Crystal & Space group & System & Theory & Result \\
\hline
Ag3Cu2NiSn2 & R3m, no. 160 & - & WC & density of states within about 0.2 eV of the Fermi level 0.341 states/eV per atom \\
C10H4Br2N4S4 & P2_1/c, no. 14 & at 2 GPa & SG4 & calculated band gap 1.24 eV \\
Y4HfZr3O14 & R-3m, no. 166 & +3% biaxial strain in the (0001) plane, other dimensions held & PBE0@PBE & calculated smallest direct gap 5.567 eV \\
TiVCr & Imma & on the lattice of TiTaCr & DFT (r2SCAN) & calculated band gap 0.00 eV \\
Sc5In4Ge & P4/mmm & -3% biaxial strain in the (110) plane & PET-OMat-S (machine-learned potential) & volume 21.2 Å³/atom \\
Lu2InGaC2O2 & P3m1, no. 156 & - & HLE17 & mean electron effective mass 0.40 m_e \\
CuGe2SSe2 & P3m1, no. 156 & - & PET-MAD-S 1.6 (machine-learned potential) & volume 19.2 Å³/atom \\
NbMo6 & Fmmm & - & DFT-PBEsol & lowest optical phonon at the zone centre (negative if imaginary) 62.64 cm⁻¹ \\